Computed values

H-covered Si(111) (one H on each first-layer Si) after incorporating 3.5 HCl units per nm² of surface, recoil ejection of SiCl3 from the surface, T = 0 K, supercell area 1.15 nm², outward normal recoil of the whole SiCl3 species, with its Si atom 1.10 Å deeper than the topmost atom and 1 Si–Si bond to the surface by r²SCAN+rVV10 on r²SCAN geometries (remark: the same calculation in r2SCAN missed its lab check on differences between elements' cohesive energies) → frozen-atom removal energy (to take neutral SiCl3 far away with every atom frozen) 3.15 eV
Si0.5Ge0.5(100)-(2×1), with one H on each dimer atom, then modified (added HF: 0.8 per nm²), recoil ejection of SiHF from the surface, kick along the outward normal to the group SiHF as a whole, which has 2 Si-Si bonds to the surface and whose Si lies 1.47 Å below the highest atom, 1.22 nm² cell at 0 K by r²SCAN+rVV10 on r²SCAN geometries (remark: not checked against measurements) → frozen-atom removal energy (to take neutral SiHF far away with every atom frozen) 4.75 eV